DFT results

At the r²SCAN+rVV10 level, the reaction Ge-S + H2O → Ge-OH + H-S of one molecule with one Ge-S bond in amorphous GeS2 (at one 2.22 Å bond picked as typical, with the attacked Ge bonded to 4 S, and the leaving S to 2 Ge at an angle of 100° to the bond) (remark: this method missed its lab check on reaction energies; a learned potential made the glass) shows a ΔG_rxn (25 °C, each gas at 1 bar) of 0.98 eV, a ΔG_rxn (400 °C, each gas at 1 bar) of 1.60 eV and a ΔG_rxn (900 °C, each gas at 1 bar) of 2.37 eV. According to PBE0-D3(BJ)//ωB97X-D3(BJ), the gas-phase dissociative electron attachment e⁻ + ZrMe(OMe) → Zr(OMe) + CH3⁻ (remark: not checked against measurements; a ground state's spin is unsure) has an E_th (thermochemical, 0 K) of 3.05 eV.